At the r2SCAN+rVV10 level, W3TeSe5 (space group Cm) shows an E_f of -0.51 eV/atom.
At the r2SCANh level, Mg6Nb5O17(PO4) (space group No. 7) shows an E_f of -2.92 eV/atom.
At the r2SCAN meta-GGA level, Y2AcSeS3 (space group No. 63) shows an E_f of -2.39 eV/atom.
According to r2SCAN+rVV10, Al2SbAs (space group C2) has an E_f of -0.40 eV/atom.
According to r2SCAN+rVV10, Cs2NaGdH4F2 (space group No. 139) has an E_f of -1.45 eV/atom.
According to r2SCAN meta-GGA, Rb2CoSi3O9 (space group P63/m) has an E_f of -2.40 eV/atom.
According to r2SCAN+rVV10, BaPbTeSe (space group P4mm) has an E_f of -1.41 eV/atom.
According to r2SCAN+rVV10, ZnSc2Se4 (space group Fd-3m) has an E_f of -1.63 eV/atom.
According to r2SCAN meta-GGA, Y3Hf2N5 (space group No. 166) has an E_f of -1.97 eV/atom.
At the DFT (PBEsol) level, MgFe (space group No. 191) shows an E_f of 0.48 eV/atom.
At the r2SCAN+rVV10 level, RbNaLi6Si8O20 (space group No. 12) shows an E_f of -2.82 eV/atom.
At the r2SCAN meta-GGA level, LiCuAl2S4 (space group Pc) shows an E_f of -1.22 eV/atom.
According to HSE06 hybrid DFT, HfB4O8 (space group C2/c) has an E_f of -2.71 eV/atom.
According to r2SCAN meta-GGA, SnGe4O9 (space group No. 5) has an E_f of -1.69 eV/atom.
At the r2SCAN meta-GGA level, YNi4Ga (space group Cmmm) shows an E_f of -0.47 eV/atom.
According to r2SCAN meta-GGA, BaYGe (space group No. 129) has an E_f of -0.68 eV/atom.